Calculated properties

Bi adatom on free-standing O-doped 1H-MoSe₂ monolayer (one upper-face Se replaced by O) (as-landed position, atom supplied from below) was studied in r2SCAN+rVV10 (remark: this method missed its lab check), where its out-of-plane position relative to the sheet centre plane equals -4.70 Å. Within r2SCAN+rVV10, lone vanadium atom on a free-standing one-layer 1T-SnS₂ membrane with one missing S atom in the top face (at the lowest-energy site) (remark: a lower state that displaces an atom of the sheet isn't counted) is found to have an out-of-plane position relative to the sheet centre plane of -1.18 Å, a Hirshfeld moment on V of 0.61 μB, a spin moment of the whole cell (N↑ − N↓) of 1 μB and a r_min(V–Sn) of 2.66 Å.